Task: estimate the result of a collision-limit estimate on CCSD(T)//PBE0-D3(BJ) for the gas-phase reaction Ti(iBu)(OMe)3 → Ti(OMe)3 + iBu (remark: not checked against measurements).
Answer: log10 of the upper limit to the high-pressure-limit rate constant (s⁻¹) at 200 °C -5.2, log10 of the upper limit to the high-pressure-limit rate constant (s⁻¹) at 300 °C -0.6 and log10 of the upper limit to the high-pressure-limit rate constant (s⁻¹) at 400 °C 2.6

Task: estimate the r2SCAN result for an O vacancy with added N near the interface of amorphous ZrO2 on amorphous Al2O3 (0.1 Å into the amorphous Al2O3 from interface 1) (remark: one site in one model; the defect moves or rebonds away from this site; not checked against measurements).
Answer: N binding energy at fixed charge state q = +1 (free-atom reference, positive = bound) 3.79 eV

Q: What does ωB97M-V//r2SCAN+rVV10 give for the reaction Ga(OCH3)* + Cl* + CH3OH(g) → Ga(OCH3)2* + HCl(g) at a top Ga atom (originally bonded to 3 N and 2 Cl) on GaN(0001):Cl (3 Cl per 4 top Ga) (1.05 nm² cell) (remark: not checked against measurements; a state may be metastable; the polar slab has an unscreened field)?
A: The energy change on ligand uptake is 0.22 eV.

Task: estimate the rev-vdW-DF2 result for Zn_1/α-Al2O3(0001) (adatom on the bare support) (remark: the same calculation in r2SCAN+rVV10 missed its lab check on barriers).
Answer: ΔE_hop, easy direction 0.119 eV